- Li₃Hg₂SbO₆ (space group C2/m): HSE06@PBE calculated band gap 2.03 eV
- MgCdSn₂O₆ (space group R3): r²SCAN calculated band gap 2.18 eV
- rutile (TiO₂), +3% shear deformation between [100] and [001]: DFT-LDA calculated band gap 1.84 eV; vs lab value: unstrained TiO2 (rutile, P42/mnm): band gap = 3.0 eV (direct)
- CuAu-ordered AlGaAs₂ (space group P4̄m2), (110)-plane biaxial strain: -3%: HSE calculated band gap 1.67 eV
- YAlGa (space group Cmcm): GGA-PBEsol calculated band gap 0.00 eV
- Cd₃Hg₃S₅Se (space group Cm): GGA-PBEsol calculated band gap 0.00 eV
- cubic LaAlO3 (space group Pm-3m), -0.75% biaxial strain in the (001) plane: r2SCAN+D4 calculated band gap 3.88 eV; vs lab value: unstrained LaAlO3 (amorphous): band gap = 5.6 eV
- Tl₂ClI (space group Amm2), (001)-plane biaxial strain: -2.4%: optB88-vdW calculated band gap 1.39 eV
- Na₃AsSe₄ (space group I4̄3m): HSE06+D3(BJ) calculated band gap 1.35 eV
- SnGeSeTe (space group R3m): HSE06@PBE calculated band gap 0.63 eV
- LiInSeTe (space group I2₁2₁2₁): GGA-PBE calculated band gap 1.43 eV
- Rb2NaSbCl6 (space group Fm-3m), on the lattice of Rb2CuSbCl6: GGA-PBEsol calculated band gap 2.92 eV